Computed values

Within r2SCAN, an O atom (bonded to 1 In and 2 Ga at 1.85 to 2.12 Å) in low-density amorphous InGaZnO4 (5.53 g/cm³) (quenched structure 7, no defects) (remark: such values missed their lab check; a learned potential made the glass) is found to have a NQCC C_Q for ¹⁷O of 5.63 MHz and a quadrupolar asymmetry of 0.25.
An O atom (bonded to 3 In and 1 Zn; 3.10 Å from the defect) at an O vacancy (charge 0; the missing O was bonded to 1 In, 1 Ga and 2 Zn; nearest metals Ga at 1.7 Å, In at 1.9 Å, Zn at 2.0 Å, Zn at 2.6 Å and Ga at 2.8 Å) in a-InGaZnO (In:Ga:Zn = 2:1:3) was studied in HSE06 on r2SCAN geometries (remark: such values missed their lab check; a learned potential made the glass; it may ionize in a larger cell), where its NQCC C_Q for ¹⁷O equals 3.07 MHz.